Simulation summary

CoFe₃V₂P₆O₂₄ (P1, no. 1) by r2SCAN+U → electron density of states mass 14 m_e, effective density of conduction states at 300 K 1.4e+21 per cm³, distance to the next conduction band of its spin 0.11 eV, distance to the conduction bottom of the other spin 0.59 eV, hole mass 38 m_e, hole density of states mass 13 m_e
HfPdAuGa (F-43m) by r2SCAN → volume 17 Å³/atom
YHfPt (Pnma) by r2SCAN → unscreened plasma energy of free electrons 2.48 eV, least unscreened plasma energy over polarisations 2.39 eV, lowest plasmon 13.66 eV, sunlight absorbed by an opaque piece 51 %, daylight through a 10 nm film 32 %, width of hyperbolic range 0.00 eV
TlCrS2 (R3m) by r2SCAN → electron mass (in the ab plane) 0.47 m_e, electron mass (along c) 0.59 m_e
ordered La₃In₀.₅Ga₀.₅ (P4/mmm, no. 123) by r2SCAN → nearest neighbours (La–Ga) 3.49 Å, nearest neighbours (La–La) 3.49 Å, nearest neighbours (La–In) 3.54 Å
PbCl2-type BaBrCl (Pnma) by r2SCAN+SOC → valence spin splitting 0.00 meV, valence spin splitting coefficient α 0.00 eV Å, conduction spin splitting 0.00 meV, conduction spin splitting coefficient α 0.00 eV Å
Hf3ZrAu2 (P4mm) by r2SCAN (remark: metallic, and in good metals electrons carry most of the heat) → bulk over shear modulus 2.30, longitudinal sound speed 3.98 km/s, transverse sound speed 2.09 km/s, mean sound speed 2.34 km/s, Debye temperature 254 K, minimum lattice thermal conductivity 0.61 W/(m K)
Pt₂NiFe (P4/mmm, no. 123) by r2SCAN → net moment 1.3 μB/atom
MnZn₂Se₃ (Cc, no. 9) by r2SCAN → electron mass (along [101]) 0.22 m_e, electron mass (along [10−1]) 0.23 m_e, electron mass (along b) 0.24 m_e
AlLaCa (R-3m, no. 166) by r2SCAN → interband ε2 (0.5 eV) 26, interband ε2 (0.75 eV) 27, interband ε2 (1 eV) 30, interband ε2 (1.25 eV) 34, interband ε2 (1.5 eV) 31, interband ε2 (2 eV) 25
In₄Ag₂Ca₃ (C2/m, no. 12) by r2SCAN → nearest neighbours (Ag–In) 2.80 Å, nearest neighbours (Ca–In) 3.24 Å, nearest neighbours (Ca–Ag) 3.25 Å
AgRb₄Cl₆ (P4/mnc, no. 128) by r2SCAN+rVV10 shifted to the HSE06 gap → refractive index at 589 nm (across c) 2.21, refractive index at 589 nm (along c) 2.04
NaLiSn2S4 (Fmm2) by r2SCAN → nearest neighbours (Li–S) 2.43 Å, nearest neighbours (Sn–S) 2.55 Å, nearest neighbours (Na–S) 2.70 Å
Mg₄SrGe₂ (P4₂/mnm, no. 136) by r2SCAN → wavelength (dip in reflectance) 410 nm, reflectance (dip in reflectance) 55 %
InZr₂N (R-3m, no. 166) by r2SCAN → states at the Fermi level per eV per atom of its element (Zr 4d) 0.67, states at the Fermi level per eV per atom of its element (In 5s) 0.018, states at the Fermi level per eV per atom of its element (In 5p) 0.16, states at the Fermi level per eV per atom of its element (N 2p) 0.061
Ti₂CP (P6₃/mmc, no. 194) by r2SCAN → mean Bader basin volume (Ti) 8.7 Å³, mean Bader basin volume (C) 13.7 Å³, mean Bader basin volume (P) 19.4 Å³